DFT results

| Compound | Theory | Grain boundary energy [J/m2] |
|---|---|---|
| Mo Σ5(310) STGB | r2SCAN (our DFT code, on a learned potential's structure, mesh ang: 45) | 1.852 |
| (31-40) GB in Ru | r2SCAN (VASP, on a learned potential's structure, cutoff ev: 450, mesh ang: 34, semicore: True) | 1.968 |
| Σ19 grain boundary in copper with boundary plane (331) | r2SCAN (our DFT code, on a learned potential's structure, grain ang: 18, mesh ang: 45, relaxed ang: 11) | 0.928 |